DFT results

1. zinc-blende ZnSe (space group F-43m), started as R3m: hybrid DFT (HSE06) calculated smallest valence-to-conduction band gap at the same k-point 2.471 eV; vs observed: band gap 2.7 eV (zincblende, 298 K)
2. tetragonal NpAsS (space group P4/nmm), +1.5% biaxial strain in the (001) plane, other dimensions held: DFT (LDA) mean density of states in a window of roughly ±0.2 eV centred on E_F 1.998 states/eV per atom, spin polarization around the Fermi energy 86.94 %, highest spin moment of any atom 3.257 μB
3. tetragonal La3Zn2N3P2 (space group I4/mmm): MACE-MPA-0 (machine-learned potential) Hill shear modulus 30.91 GPa, aggregate Young's modulus Y (VRH) 83.26 GPa, elastic stiffness coefficient c11 144.1 GPa, elastic stiffness coefficient c12 58.93 GPa, elastic stiffness coefficient c13 54.11 GPa, elastic stiffness coefficient c33 200.7 GPa
4. orthorhombic Hf3Co6B3Si2Ge (space group Fmm2), -1.5% biaxial strain in the (001) plane: r²SCAN+rVV10+SOC mean density of states in a window of roughly ±0.4 eV centred on E_F 0.433 states/eV per atom, strain energy E_s 6.944 meV atom⁻¹, average in-plane normal stress (+ tensile, − compressive) -6.535 GPa